compound & space group & method & result \\
\hline
HfSi$_{2}$C$_{3}$ & P3m1, No. 156 & DD-RSH-CAM & calculated band-gap energy 1.86 eV \\
CdGePAs & I2$_{1}$2$_{1}$2$_{1}$, No. 24 & DFT-r2SCAN & a-axis length 5.824 Å; b-axis length 5.905 Å; lattice constant c 11.08 Å; ρ 5.073 g/cc; mean nearest-neighbor separation 2.428 Å \\